r2SCAN+rVV10 predicts that a 5-atom bismuth cluster on oxygen-covered W(110) (1/2 monolayer, three-fold hollows, 2×1) (lowest-energy structure lying parallel to the surface) (remark: the flat form isn't level) has a shortest Bi-Bi distance within the cluster of 3.03 Å, a shortest distance to a surface O atom of 2.27 Å, a net Bader charge on the cluster of 0.53 e, a net Hirshfeld spin moment on the cluster of 0.0 μB and an adhesion energy against the free cluster frozen in this shape (positive if bound) of 8.76 eV.